{"compound": "BiIn₄Sb₃", "space_group": "I4mm", "system": "at 0.5 GPa", "method": "r²SCAN", "lowest optical phonon at the zone centre (negative if imaginary) [cm⁻¹]": 33.63}
{"compound": "rutile TiO₂", "space_group": "P4₂/mnm", "method": "GGA-PBEsol", "calculated band gap [eV]": 1.8, "observed": "band gap = 3.03 eV (rutile, single crystal, at low temperature, 2pxy exciton peak at same energy, photoabsorption)"}
{"compound": "VTiGe₂Si₂", "space_group": "C2", "method": "DFT-LDA", "remark": "doubtful: it includes the strain energy of another functional's geometry", "formation energy [eV per atom]": -0.5}
{"compound": "Mg₃Ti₄", "space_group": "P6/mmm", "method": "r²SCAN", "lowest optical phonon at the zone centre (negative if imaginary) [cm⁻¹]": 40.33}
{"compound": "AlNb₂N", "space_group": "P6₃/mmc", "method": "PET-OMat-S (machine-learned potential)", "lowest optical phonon at the zone centre (negative if imaginary) [cm⁻¹]": 82.16}
{"compound": "AlSi₃C₃N", "space_group": "Pm", "method": "DFT-LDA", "remark": "doubtful: it includes the strain energy of another functional's geometry", "formation energy [eV per atom]": -0.6}
{"compound": "AuF2", "space_group": "Cmce", "system": "-2% uniaxial strain along [001]", "method": "vdW-DF2", "volume [Å³ per atom]": 16}
{"compound": "AgBaN₂", "space_group": "P4/mmm", "method": "GGA-PBEsol", "formation energy [eV per atom]": 0.6}
{"compound": "CaCdC4N4S4", "space_group": "C2", "method": "r²SCAN", "volume [Å³ per atom]": 20}
{"compound": "ZrMnAu4", "space_group": "C2/m", "method": "r²SCAN", "density of states within about 0.2 eV of the Fermi level [states/eV per atom]": 0.357, "spin polarisation near the Fermi level [%]": 15.25, "largest spin moment on one atom [μB]": 4.371}
{"compound": "HgRbKTe", "space_group": "F4̄3m", "method": "SCAN", "hole mass (harmonic mean over directions) [m_e]": 0.644}
{"compound": "AlGaSb₂", "space_group": "P2/m", "method": "PET-OMAD-S (machine-learned potential)", "volume [Å³ per atom]": 29}